First-principles data

r²SCAN+rVV10 gives Zn6TiZr5 in Cmmm a DOS within ~0.4 eV of EF of 0.477 states/eV per atom.

r²SCAN+SOC gives TlPdYb in P31m a DOS within ~0.4 eV of EF of 3.323 states/eV per atom.

optB88-vdW gives the Ir(V) defect in CV2 in P-3m1 (1 in every 18 substituted) a DOS within ~0.4 eV of EF of 0.608 states/eV per atom.

revTPSS gives ZnAs4 in P21/c a DOS within ~0.4 eV of EF of 0.119 states/eV per atom.

r2SCAN gives the Pt(Ti) defect in CsCl-type CoTi (1 in every 16 substituted) a DOS within ~0.4 eV of EF of 0.585 states/eV per atom, a spin polarization near the Fermi level of 43.69 %, a total magnetization of the cell of 11.55 μB and a max. atomic spin moment ms of 1.381 μB.

HSE12s gives the Sn(Ir) defect in A15 IrV3 in Pm-3n (1 in every 8 substituted) a DOS within ~0.4 eV of EF of 0.547 states/eV per atom.

PBEsol predicts that the Pt(Ni) defect in NiPdGe in P4/nmm (1 in every 8 substituted) has a DOS within ~0.4 eV of EF of 0.228 states/eV per atom.

AM05 gives Mo substituting for V in A15 V3Sn in Pm-3n (4.17% Mo) a DOS within ~0.4 eV of EF of 1.328 states/eV per atom.